Calculations on the point defect Al_{Ge} in hexagonal Ca3Ge4 (P6_3/m, hexagonal) (6h site at (0.37, 0.06, 0.25)) with DD-RSH-CAM yield a transition level above valence band (0/-1) of 0.36 eV and a transition level below conduction band (0/-1) of 0.23 eV.
With r2SCAN, we obtain for C_{S}–O_{S} in tungstenite (S2W) (P6_3/mmc, hexagonal) (remark: C_S–O_S(0) has its parts in two layers; C_S–O_S(-1) has its parts in two layers) a transition level above valence band (0/-1) of 0.37 eV.
With HSE06, we obtain for Zr_{Al}–H_{i} in wurtzite AlN (P6_3mc, hexagonal) (remark: at or just beyond a band edge in HSE06) a transition level above valence band (-1/-2) of 5.84 eV and a transition level below conduction band (-1/-2) of -0.24 eV.
With HSE06, we obtain for the point defect V_{Cu} in monoclinic BiCuO2 (P2_1/m, monoclinic) a transition level above valence band (0/-1) of 0.04 eV and a transition level below conduction band (0/-1) of 1.79 eV.
Calculations on a substitutional vanadium impurity at the Mg site in rhombohedral ordered Mg0.8Zn0.2Se (R3m, rhombohedral) (3a (0, 0, 0.4)) with r²SCAN+rVV10 with HSE06 band edges yield a transition level above valence band (+2/+1) of 0.04 eV, a transition level below conduction band (+2/+1) of 3.01 eV, a transition level above valence band (+1/0) of 1.82 eV and a transition level below conduction band (+1/0) of 1.23 eV.
Calculations on the point defect H_{i} in cubic Li2Mg2NO9P3 (P2_13, cubic) with HSE06 yield a transition level above valence band (+1/-1) of 4.29 eV and a transition level below conduction band (+1/-1) of 3.17 eV.
With r²SCAN+rVV10 with HSE06 band edges, we obtain for Te vacancy in MgHg2Cd2Te5 (I-4m2) (site 2c at 0 0.5 0.25) a transition level above valence band (+2/0) of 0.49 eV, a transition level below conduction band (+2/0) of 0.56 eV, a transition level above valence band (0/-2) of 0.96 eV and a transition level below conduction band (0/-2) of 0.09 eV.
With HSE06, we obtain for In on Hf's site next to interstitial Cu in monoclinic HfO2 (P21/c) (remark: the host may rearrange around In_Hf–Cu_i(-2); the host may rearrange around In_Hf–Cu_i(-3); some electrons of In_Hf–Cu_i(-3) may be the host's own; a lower state of In_Hf–Cu_i(-3) may be missing) a transition level above valence band (-2/-3) of 5.33 eV and a transition level below conduction band (-2/-3) of 0.36 eV.
With DD-RSH-CAM, we obtain for the point defect Li_{Sr} in orthorhombic O3SrTi (Imma, orthorhombic) (remark: By its imaginary polar vibration the perfect crystal would distort at 0 K, and these numbers are for the undistorted form) a transition level above valence band (+1/-1) of 1.14 eV and a transition level below conduction band (+1/-1) of 3.17 eV.
With r²SCAN with HSE06 band edges, we obtain for the point defect Al_{Si} in monoclinic Ir3Si5 (P2_1/c, monoclinic) (reduced coordinates (0.14, 0.11, 0.89), position 4e) a transition level above valence band (0/-1) of 0.01 eV and a transition level below conduction band (0/-1) of 1.49 eV.
Calculations on the point defect H_{i} in rhombohedral B6P (R-3m, rhombohedral) with r²SCAN with HSE06 band edges yield a transition level above valence band (+1/-1) of 2.36 eV and a transition level below conduction band (+1/-1) of 0.86 eV.
Calculations on a vanadium-on-Mg antisite defect in brannerite-type MgO6V2 with DD-RSH-CAM yield a transition level above valence band (+1/0) of 3.06 eV and a transition level below conduction band (+1/0) of 2.32 eV.
Calculations on the point defect Li_{Ca} in monoclinic Ca6K2O15Si4 (P2/c, monoclinic) (reduced coordinates (0, 0.7, 0.25), position 2e) with r²SCAN with HSE06 band edges (remark: further charges may be stable) yield a transition level above valence band (0/-1) of 1.47 eV and a transition level below conduction band (0/-1) of 5.19 eV.
With HSE06, we obtain for Zr vacancy in Zr3SiO8 (I-42m) (site 4d at 0 0.5 0.25) a transition level above valence band (+1/0) of 1.54 eV, a transition level below conduction band (+1/0) of 4.12 eV, a transition level above valence band (0/-1) of 1.57 eV, a transition level below conduction band (0/-1) of 4.08 eV, a transition level above valence band (-1/-4) of 1.78 eV and a transition level below conduction band (-1/-4) of 3.88 eV.
With r²SCAN with HSE06 band edges, we obtain for the point defect F_{O} in alpha-Ga2O3 (remark: further charges may be stable) a transition level above valence band (+1/0) of 4.60 eV and a transition level below conduction band (+1/0) of 0.02 eV.
With r²SCAN with HSE06 band edges, we obtain for the point defect Co_{Ti} in pseudobrookite-type Al2O5Ti a transition level above valence band (-1/-2) of 3.49 eV and a transition level below conduction band (-1/-2) of 1.26 eV.